DFT results

AlTi2Se4 (P21/m, #11)
functional: r2SCAN+rVV10
remark: the magnetic order is undecided
max. atomic moment: 1.06 μ_B
magnetization: 0.10 T
Fermi-level spin polarization magnitude: 10 %
ferromagnetic stabilization energy relative to the lowest competing magnetic order: -8 meV per magnetic atom